formula	symmetry	case	functional	remark	result
IrCoSi₂ (001)	P2₁	13.7 Å thick film	DFT (PBEsol)	-	mean distance to the nearest neighbour 2.345 Å; distance between the film's outermost nuclei 12.07 Å; shortest distance between two atoms 2.284 Å
InAlP₂	-	slab model of the (11-20) surface, roughly 8 Å in thickness, a {110} face of the cubic parent, outermost phosphorus substituted with arsenic	DFT (PBE)	-	mean distance to the nearest neighbour 2.415 Å; height between the outermost atoms 7.134 Å; distance from a replaced site to the nearest atom of the rest of the film 2.446 Å
AgSn₂ (111)	Fm-3m	3.9 Å thick film	DFT (PBE)	-	mean distance to the nearest neighbour 2.903 Å; distance between the film's outermost nuclei 1.717 Å; shortest distance between two atoms 2.903 Å
CaV2O6	C2/m	(010) surface, 5.5 Å film	DFT (PBE)	-	mean distance to the nearest neighbour 1.764 Å; distance between the film's outermost nuclei 5.326 Å; shortest distance between two atoms 1.645 Å
ScInN₂ (110)	P4/mmm	6.8 Å thick film	DFT (PBEsol)	-	mean distance to the nearest neighbour 2.224 Å; distance between the film's outermost nuclei 4.615 Å; shortest distance between two atoms 2.170 Å
NbMo2	Fmmm	(100) surface, 8.0 Å film	DFT (PBE)	-	mean distance to the nearest neighbour 2.582 Å; distance between the film's outermost nuclei 6.309 Å; shortest distance between two atoms 2.449 Å
OsSb₂ (100)	Pnnm	11.9 Å thick film	DFT (r2SCAN)	-	mean distance to the nearest neighbour 2.597 Å; distance between the film's outermost nuclei 11.22 Å; shortest distance between two atoms 2.553 Å
α-quartz GeO2	P3121	(0001) surface, 13.3 Å film	DFT (PBEsol)	doubtful	mean distance to the nearest neighbour 1.762 Å; shortest distance between two atoms 1.754 Å
Ni₂GeSi (010)	Pmc2₁	11.5 Å thick film	DFT (PBE)	-	mean distance to the nearest neighbour 2.307 Å; distance between the film's outermost nuclei 10.10 Å; shortest distance between two atoms 2.231 Å
TiSiC₂ (11-20)	P6₃mc	4.8 Å thick film	DFT (PBEsol)	-	mean distance to the nearest neighbour 1.876 Å; distance between the film's outermost nuclei 3.395 Å; shortest distance between two atoms 1.801 Å
CSi₃ (11-20)	P3m1	8.4 Å thick film	DFT (r2SCAN)	-	mean distance to the nearest neighbour 1.983 Å; distance between the film's outermost nuclei 8.014 Å; shortest distance between two atoms 1.807 Å
LaCuOS (100)	P4/nmm	4.0 Å thick film	DFT (PBE)	-	mean distance to the nearest neighbour 2.291 Å; distance between the film's outermost nuclei 2.715 Å; shortest distance between two atoms 2.277 Å